With HSE06, we obtain for MgZrPd2 [P4/mmm] a density of states within about 0.2 eV of the Fermi level of 0.547 states/eV per atom and a mean Fermi velocity of 4.217 10⁵ m/s.

Calculations on MgCdZn [Imma] with mBEEF yield a density of states within about 0.2 eV of the Fermi level of 0.261 states/eV per atom.

With r²SCAN+rVV10, we obtain for LaHfNi [P4/nmm, tetragonal] a formation energy of -0.30 eV/atom.

Calculations on Zr2N2O [I4/mmm, tetragonal] with r²SCAN yield a lattice constant a of 4.013 Å, a lattice constant c of 11.05 Å, a density of 4.226 g/cm³, a mean distance to the nearest neighbour of 2.042 Å and a mean distance from Zr to its 5 nearest neighbours of 2.121 Å.

Calculations on ordered Zr0.5Ti0.5PdCuAl [P-4m2, tetragonal] with PET-MAD-S 1.6 (machine-learned potential) yield an elastic constant C44 of 64.87 GPa, a Poisson's ratio (Hill average) of 0.355, a longitudinal speed of sound in a polycrystal of 5.286 km/s, a transverse speed of sound in a polycrystal of 2.507 km/s and an elastic Debye temperature of 340.4 K.

Calculations on ordered Sn0.25Ge0.25Si0.5O2 [Immm, orthorhombic] with HSE06 yield a calculated band gap of 4.60 eV.

With r²SCAN, we obtain for rhombohedral MoB2 a formation energy of -0.45 eV/atom. In experiments on MoB2 (hexagonal, P6/mmm), the formation enthalpy is -96.2 kJ/mol (298 K).

With r²SCAN, we obtain for Pt5Mg [P4/mmm] a lowest optical phonon at the zone centre (negative if imaginary) of 47.12 cm⁻¹.

With HSEsol, we obtain for Te3SeO8 [C2, monoclinic] (at 8 GPa) a lowest optical phonon at the zone centre (negative if imaginary) of 68.18 cm⁻¹.

With GGA-PBEsol, we obtain for ordered K0.5Na0.5CuSe [P-3m1, trigonal] (-1% biaxial strain in the (0001) plane) a lowest optical phonon at the zone centre (negative if imaginary) of 49.73 cm⁻¹.

Calculations on Hf2AlC [R-3m, rhombohedral] with GGA-PBEsol yield a lowest optical phonon at the zone centre (negative if imaginary) of 135.2 cm⁻¹.

With SCAN, we obtain for L12 Pt3Ag [Pm-3m, cubic] (+2.4% biaxial strain in the (001) plane) a calculated band gap of 0.00 eV.

With HSE06, we obtain for Ta2AgAl [I4/mmm, tetragonal] a density of states within about 0.2 eV of the Fermi level of 0.401 states/eV per atom.

With GGA-PBEsol, we obtain for CsKS [R-3m, rhombohedral] (remark: doubtful) a lattice constant c of 27.10 Å.

Calculations on CuSiP2 [P-4m2] with HISS yield a calculated band gap of 0.00 eV.

With SevenNet-0 (machine-learned potential), we obtain for SrCdH2O2F2 [Pm, monoclinic] a volume of 13.5 Å³/atom.